* non-crystalline In2O3, O atom (neighbours In at 2.17 Å (which has 6 O), In at 2.18 Å (6 O), In at 2.29 Å (6 O), In at 2.37 Å (6 O)), defect-free, quenched sample 5, 1 eV broadening, energy scale calibrated to ZnO's measured peak: r²SCAN with a full core hole (remark: not checked against measurements; a learned potential made the glass) oxygen K-edge photoabsorption cross section at peak 1 of 2 1.02 Mb, X-ray absorption cross-section σ at the 2nd of 2 O K-edge peaks 0.93 Mb
* the gas-phase ligand exchange TiH2Cl2 + SiH4 → TiH3Cl + SiH3Cl: r²SCAN-D4//ωB97X-D3(BJ) (remark: not checked against measurements) ΔHr(T = 298 K) 130.9 kJ/mol
* HfN in Fm-3m, K diffusion by exchange with a vacancy, on Hf's site, paired with a vacancy of Hf, rich limits set by the pure elements or spontaneous vacancies, ignoring other compounds: PBEsol on r²SCAN geometries (remark: the same calculation in r2SCAN missed its lab check; diffusion in real samples may be far faster) activation energy for diffusion including vacancy formation in the hafnium-rich limit 6.40 eV, activation energy for diffusion including vacancy formation in the nitrogen-rich limit 4.50 eV
* shorted Hf0.5Zr0.5O2 FeCAP (Pca21 phase, (001) orientation) with RuAl(110) on both sides, 8 cation planes thick, ordered alloy, CsCl-type RuAl strained to fit the film, abrupt single-domain model, polarization counted from cubic fluorite, with 1 O added for each outermost cation at its top interface, polarized away from the top interface: r²SCAN+rVV10 (remark: not checked against measurements; an electrode reconstructed) zero-field OOP polarization of the mid-film geometry (ref. cubic fluorite) 54.7 μC/cm2, electric flux density D at mid-thickness of the film 54.8 μC/cm2, εzz at the film center (relative to bulk at the same in-plane lattice) -0.1 %
* polar orthorhombic (Pca21) ZrO2 with La on 6.25% of the cation sites and compensating vacancies on 1.56% of the O sites, (111) film at -1% biaxial strain, one quasi-random Zr30La2O63 cell, uniform polarization reversal with the polar and spacer layers swapping roles: r²SCAN+rVV10 transition-state volume per cation 34.29 Å3, computed energy gap (at the transition state) 3.99 eV
* gas-phase dissociative electron attachment e⁻ + Sn(OEt)4 → Sn(OEt)3⁻ + OEt: ωB97M-V//ωB97X-D3(BJ) (remark: not checked against measurements; a structure keeps a stray imaginary mode) 0 K thermochemical threshold energy -0.01 eV
* glassy Zn2SiO4, reaction Zn-O + HF → Zn-F + H-O of one molecule with one Zn-O bond, at one 2.04 Å bond picked for a low transition state, with the attacked Zn bonded to 5 O, and the leaving O to 1 Si and 2 Zn at angles of 104° and 125° to the bond: PBE0-D3(BJ) on r²SCAN+rVV10 geometries (remark: a learned potential made the glass; the molecule falls apart with no barrier) computed product-state energy gap of the cell at the Gamma point 4.85 eV
* wurtzite GaN in P63mc, Sr on Ga's site, charge +1, spin 1, about Cs symmetry, nucleus: Ga with 4 N at 1.93 to 1.95 Å, 4.64 Å from the atom with the most spin, mean of 2 alike: r²SCAN on HSE06 geometries ⁶⁹Ga quadrupole coupling constant -5.47 MHz, Voronoi spin population of the atom 0.004 electrons